First-principles data

crystal & case & functional & remark & quadrupole coupling C_Q of ¹⁷O [MHz] & field-gradient asymmetry η \\
\hline
amorphous phase of InGaZnO$_{4}$ (3 K/ps quench) & O atom (bonded to 1 In, 2 Ga and 1 Zn; 2.74 Å from the defect) at an O vacancy holding two H (charge 0; as two H on metals; the missing O was bonded to 1 In, 1 Ga and 2 Zn; nearest metals Ga at 1.9 Å, Zn at 2.2 Å, In at 2.4 Å, Zn at 2.5 Å and Ga at 3.5 Å) & r²SCAN & such values missed their lab check; a learned potential made the glass & -4.09 & 0.77 \\